DFT results

[HSE06 with r²SCAN's spin-orbit shift] PtSSe/HgI2 bilayer: calculated energy gap of HgI2 = 2.56 eV, calculated energy gap of PtSSe = 2.11 eV
[r²SCAN] trigonal Mn4FeGe3 [P-31m]: cell volume per atom = 13.9 Å³/atom
[r²SCAN+rVV10 with HSE06 band edges] Bi(0001) contact to 1L PtS2 (remark: this method failed a lab check: a barrier's change between two contacts, against spectra): Ec − EF at the interface = 0.492 eV, EF − Ev at the interface = 2.16 eV
[r²SCAN+rVV10] Zr3Si(100)/Cu(100) interface: work of separation W_sep = 3.28 J m-2, minimum atom–atom distance between film and substrate = 2.45 Å, Φ(Zr3Si) − Φ(Cu) = -1.12 eV
[r²SCAN+rVV10 with HSE06 band edges] PtO2(010)/GaP(110) interface: VBO (PtO2 − GaP) = -0.492 eV, CBO (PtO2 − GaP) = -0.591 eV
[r²SCAN] hexagonal Y4AlN3 [P6_3/mmc], (10-12) facet: workfunction = 2.80 eV
[r²SCAN+rVV10 with HSE06 band edges] YScO3(100)/LaN(100) interface: VBO (YScO3 − LaN) = -3.02 eV, CBO (YScO3 − LaN) = 2.64 eV
[r²SCAN+rVV10] Hf(0001)/NdSF(001) interface: minimum atom–atom distance between film and substrate = 2.62 Å, interface dipole potential = -0.0247 eV
[r²SCAN+rVV10] P6/mmm ThIr5(10-10) on F-43m GaAs(110) (remark: this method failed a lab check: work of separation): work of separation W_sep = 2.51 J m-2
[r²SCAN+rVV10 with HSE06 band edges] monoclinic MoTe2(001)/Al5C3N(0001) (remark: this method failed a lab check: a barrier's change between two metals on one substrate): Ec − EF at the interface = 1.65 eV, EF − Ev at the interface = 0.646 eV
[r²SCAN+rVV10] Al(110)/CaGa2As2(11-20) interface: minimum atom–atom distance between film and substrate = 2.50 Å, interface dipole potential = 0.594 eV
[r²SCAN+rVV10 with HSE06 band edges] Ta3N5(001)/PbTi3O7(100) interface: VBO (Ta3N5 − PbTi3O7) = 1.85 eV, CBO (Ta3N5 − PbTi3O7) = 0.801 eV